1. MgHf2C (R3m, #160): PET-MAD-S 1.6 (machine-learned potential) energy of formation -0.56 eV per atom
2. In2CdF4 (I4/mmm, #139): LDA (VWN) hole mass (harmonic mean over directions) 0.763 m_e
3. Ti6Nb4CoPd (I4/mmm, #139), +1% biaxial strain in the (110) plane: DFT-PBEsol lowest optical phonon at the zone centre (negative if imaginary) 66.92 cm⁻¹
4. Ta2NiIrPt2Zn2 (C222), +0.8% biaxial strain in the (001) plane: DFT (r2SCAN) (remark: without LO-TO splitting) top optical phonon 223 cm⁻¹